Simulation summary

[PBE0-1/3] triclinic BaB2ZrS3O3 (No. 1): calculated Eg (direct) = 4.896 eV, isotropic shear modulus μ (Hill approximation) = 28.74 GPa, E_VRH = 73.32 GPa, ν_VRH = 0.276, aggregate compressional wave velocity VP = 5.019 km s⁻¹, speed of sound (shear waves, polycrystal) = 2.794 km s⁻¹